Crystal	Space group	Functional	Computed band gap [eV]
GdSb2O4Cl	P4/mmm	DFT-r2SCAN	1.2
C12H10N2O7S2Zn2	P-1	DFT-HSE06	3.3
MnFeTe4	C2/m	DFT-HSE06	0.0
Ca2C3	Fdd2, #43	DFT-HSE06	1.8